Simulation summary

* orthorhombic tin monosulfide (SnS) (space group Ama2, #40): r²SCAN+rVV10 formation energy -0.50 eV/atom; vs observed: SnS (Pnma): formation enthalpy = -105 kJ/mol
* monoclinic P4O6Se (space group P21/c, #14): r²SCAN+rVV10 formation energy -1.52 eV/atom
* monoclinic Ba2SrCa2Ge2N6 (space group C2/c, #15): r²SCANh formation energy -0.85 eV/atom
* tetragonal AgZn2BO4 (space group I-42m, #121): r²SCAN formation energy -1.63 eV/atom
* orthorhombic mercury gallium telluride (HgGa2Te4) (space group P212121, #19): r²SCAN+rVV10 formation energy -0.33 eV/atom
* Ba3(PO4)2 (space group R-3m): r²SCAN formation energy -3.15 eV/atom; vs observed: formation enthalpy = -998 kcal/mol (298 K)
* monoclinic calcium metaborate (CaB2O4) (space group P21, #4): r²SCAN formation energy -2.89 eV/atom; vs observed: CaB2O4 (orthorhombic): formation enthalpy = -3.075 eV/atom (298 K)
* orthorhombic sodium calcium phosphate (NaCaPO4) (space group Cmcm, #63): r²SCAN+U formation energy -2.95 eV/atom; vs observed: NaCaPO4 (phase not stated): formation enthalpy = -2004.1 kJ/mol (298 K)